Calculated properties

Task: estimate the DFT-r2SCAN result for hcp Ru (20-21)[1-210] symmetric tilt grain boundary containing Cu (solute on the Ru site 2.4 Å away from the interface plane, boundary area of 0.72 nm² per solute atom) (remark: this method missed its lab check).
Answer: E_seg vs. substitutional solute in bulk Ru (E_seg < 0: segregation favored) -0.09 eV

Task: estimate the DFT-r2SCAN result for P segregated to the coincidence interface between Ru(0001) and O-terminated alpha-quartz SiO2(0001) (on the highest-compression Ru site, 1 solute per 0.82 nm², 13:4 surface-cell ratio, 13.9° in-plane rotation, SiO2 under -0.9% and -0.9% strain) (remark: not checked against measurements; an idealized interface, with no sites tried inside the SiO2).
Answer: E_seg vs. substitutional solute in bulk Ru (E_seg < 0: segregation favored) -1.29 eV

Task: estimate the DFT-r2SCAN result for Ta at the coincidence interface of Ru(0001) with β-Si3N4(0001) (substituting on the most open Ru site, one solute atom per 1.58 nm², matched at 25:3 surface cells, rotated by 30°, Si3N4 strained by 2.6% and 2.6%) (remark: not checked against measurements; an idealized interface, with no sites tried inside the Si3N4).
Answer: E_seg vs. substitutional solute in bulk Ru (E_seg < 0: segregation favored) -0.53 eV

Q: What does DFT-PBEsol give for Al at the Ru(0001)/bcc Ta(110) coincidence interface (A = 0.76 nm² per solute, coincidence lattice of 6:5 surface meshes, azimuthal rotation 19.5°, Ta strained by 0.2% and -1.8%) (remark: not checked against measurements; an idealized interface, with no sites tried inside the Ta)?
A: The min E_seg vs. substitutional solute in bulk Ru (E_seg < 0: segregation favored) is -0.29 eV.